DFT results

compound	symmetry	case	method	remark	volume [Å³ per atom]
CuAlF₆	P3	-	PBEsol	doubtful	11
K₄Au₄SnSi	C2	-	PBEsol	-	27
NiCu₅	Cmmm	at p = 10 GPa	PET-OMAD-S (machine-learned potential)	-	11
HfZrI₄Cl₂	C2	-2% equibiaxial strain in (001)	LDA	-	31
Zr2TiCo2Si3	Cmc21	+2% biaxial strain in the (001) plane	PBEsol	-	15
AuGa₂PSe₂	I4̄m2	-	PET-OMAD-S (machine-learned potential)	-	23
RuPt	Pm3̄m	-	MS2	-	14
Rb₂NaNF₆	Fm3̄m	-	SevenNet-0 (machine-learned potential)	-	15